{"compound": "tetragonal (P42/nmc) Hf0.5Zr0.5O2 with Se on 6.25% of the anion sites", "system": "stress-free, one quasi-random Hf16Zr16O60Se4 cell", "method": "r2SCAN+rVV10", "remark": "this method missed its lab check; the tetragonal cell is distorted, and is tetragonal only on average", "energy relative to the polar Pca21 phase [meV per formula unit]": 39.7}
{"compound": "P21/c-phase HfO₂ doped with strontium (3.12% of cations), with oxygen vacancies on 1.56% of oxygen sites for charge compensation and on another 3.12% without compensation", "system": "stress-free, Hf₃₁SrO₆₁ SQS supercell, one configuration", "method": "DFT-LDA", "remark": "not checked against measurements", "energy relative to the polar Pca21 phase [meV per formula unit]": -28.2}
{"compound": "P21/c-phase HfO₂ doped with lanthanum (6.25% of cations), with oxygen vacancies on 1.56% of oxygen sites for charge compensation and on another 3.12% without compensation", "system": "stress-free, Hf₃₀La₂O₆₁ SQS supercell, one configuration", "method": "GGA-PBEsol", "remark": "not checked against measurements", "energy relative to the polar Pca21 phase [meV per formula unit]": -29.3}
{"compound": "praseodymium-doped ZrO₂, monoclinic P21/c polymorph, 12.5% cation-site substitution, 3.12% of O sites vacant as compensation", "system": "stress-free, Zr₂₈Pr₄O₆₂ SQS supercell, one configuration", "method": "GGA-PBEsol", "remark": "not checked against measurements; the polar phase is strongly distorted", "energy relative to the polar Pca21 phase [meV per formula unit]": -10.1}
{"compound": "antipolar orthorhombic (Pbca) Hf₀.₅Zr₀.₅O₂ co-doped with 6.25 cat.% Ga and 6.25 cat.% P", "system": "stress-free, Hf₁₄Zr₁₄Ga₂P₂O₆₄ SQS supercell, one configuration", "method": "r2SCAN+rVV10", "remark": "not checked against measurements", "energy relative to the polar Pca21 phase [meV per formula unit]": 25.9}
{"compound": "Pbca ZrO₂ with 12.5% Al on the cation sublattice, charge-compensating vacancies on 3.12% of O sites and plane-by-plane dopant filling of adjacent cation planes perpendicular to the polar phase's b axis", "system": "unstrained Zr₂₈Al₄O₆₂ supercell", "method": "r²SCAN", "remark": "not checked against measurements; the polar phase is strongly distorted", "energy relative to the polar Pca21 phase [meV per formula unit]": 23.3}
{"compound": "tetragonal ZrO₂ (P42/nmc) doped with carbon on 3.12% of the anion sites, charge-balanced by oxygen vacancies on 3.12% of the O sites", "system": "unstrained Zr₃₂C₂O₆₀ supercell", "method": "HSE06 on r2SCAN+rVV10 geometries", "remark": "the same calculation in r2SCAN+rVV10 missed its lab check", "energy relative to the polar Pca21 phase [meV per formula unit]": -2.7}
{"compound": "antipolar orthorhombic (Pbca) HfO₂ co-doped with 3.12 cat.% Ca and 6.25 cat.% Nb", "system": "stress-free, Hf₂₉Nb₂CaO₆₄ SQS supercell, one configuration", "method": "r²SCAN", "remark": "not checked against measurements", "energy relative to the polar Pca21 phase [meV per formula unit]": -15.7}
{"compound": "antipolar Pbca phase of ZrO₂ with 3.12% cation-site Y and 1.56% anion-site Cl substitution", "system": "stress-free, Zr₃₁YO₆₃Cl SQS supercell, one configuration", "method": "GGA-PBEsol", "remark": "not checked against measurements", "energy relative to the polar Pca21 phase [meV per formula unit]": -13.2}
{"compound": "t-Hf₀.₇₅Zr₀.₂₅O₂:Mg (P42/nmc) with 3.12% Mg on the cation sublattice and 1.56% charge-compensating V_O on the O sublattice", "system": "stress-free, Hf₂₃Zr₈MgO₆₃ SQS supercell, one configuration", "method": "HSE06 on r2SCAN+rVV10 geometries", "remark": "the same calculation in r2SCAN+rVV10 missed its lab check", "energy relative to the polar Pca21 phase [meV per formula unit]": 47.6}
{"compound": "monoclinic (P21/c) HfO2 with Mg on 3.12% of the cation sites and Nb on 6.25% of the cation sites", "system": "stress-free, one quasi-random Hf29Nb2MgO64 cell", "method": "GGA-PBEsol", "remark": "not checked against measurements", "energy relative to the polar Pca21 phase [meV per formula unit]": -58.7}
{"compound": "Sc,P:HfO₂, orthorhombic Pbcn, 6.25% Sc + 6.25% P on cation sites", "system": "stress-free, Hf₂₈Sc₂P₂O₆₄ SQS supercell, one configuration", "method": "r²SCAN", "remark": "not checked against measurements", "energy relative to the polar Pca21 phase [meV per formula unit]": 27.4}
{"compound": "m-phase Hf₀.₅Zr₀.₅O₂ (P21/c) containing scandium at 12.5% and molybdenum at 6.25% of all cations", "system": "stress-free, Hf₁₃Zr₁₃Sc₄Mo₂O₆₄ SQS supercell, one configuration", "method": "GGA-PBEsol", "remark": "not checked against measurements", "energy relative to the polar Pca21 phase [meV per formula unit]": -58.4}
{"compound": "tetragonal (P42/nmc) ZrO2 with S on 1.56% of the anion sites", "system": "stress-free, Zr32O63S cell", "method": "GGA-PBEsol", "remark": "the same calculation in r2SCAN+rVV10 missed its lab check", "energy relative to the polar Pca21 phase [meV per formula unit]": 39.1}
{"compound": "t-phase ZrO₂ (space group P42/nmc) with 3.12 cation% Mg and 3.12 cation% W", "system": "stress-free, Zr₃₀MgWO₆₄ SQS supercell, one configuration", "method": "r²SCAN", "remark": "the same calculation in r2SCAN+rVV10 missed its lab check", "energy relative to the polar Pca21 phase [meV per formula unit]": 16.1}
{"compound": "monoclinic HfO₂ (P21/c) with compensating vacancies on 3.12% of the O sites and 12.5 cat.% La successively filling adjacent cation planes perpendicular to the b axis of the polar phase", "system": "unstrained Hf₂₈La₄O₆₂ supercell", "method": "GGA-PBEsol", "remark": "not checked against measurements", "energy relative to the polar Pca21 phase [meV per formula unit]": -25.3}
{"compound": "monoclinic P21/c phase of Hf₀.₇₅Zr₀.₂₅O₂ with 6.25% uncompensated vacancies on the O sublattice", "system": "stress-free, Hf₂₄Zr₈O₆₀ SQS supercell, one configuration", "method": "DFT-LDA", "remark": "not checked against measurements", "energy relative to the polar Pca21 phase [meV per formula unit]": -30.5}
{"compound": "m-phase ZrO₂ (P21/c) containing germanium at 3.12% and titanium at 3.12% of all cations", "system": "stress-free, Zr₃₀GeTiO₆₄ SQS supercell, one configuration", "method": "r2SCAN+rVV10", "remark": "not checked against measurements", "energy relative to the polar Pca21 phase [meV per formula unit]": -32.6}
{"compound": "t-phase Hf₀.₅Zr₀.₅O₂ (space group P42/nmc) with 12.5 cation% La and 6.25 cation% W", "system": "stress-free, Hf₁₃Zr₁₃La₄W₂O₆₄ SQS supercell, one configuration", "method": "HSE06 on r2SCAN+rVV10 geometries", "remark": "the same calculation in r2SCAN+rVV10 missed its lab check; the tetragonal cell is distorted, and is tetragonal only on average", "energy relative to the polar Pca21 phase [meV per formula unit]": -43.4}
{"compound": "europium-doped ZrO₂, monoclinic P21/c polymorph, 12.5% cation-site substitution, 3.12% of O sites vacant as compensation", "system": "stress-free, Zr₂₈Eu₄O₆₂ SQS supercell, one configuration", "method": "GGA-PBEsol", "remark": "not checked against measurements; a more distorted form of the stress-free polar phase is lower", "energy relative to the polar Pca21 phase [meV per formula unit]": -36.9}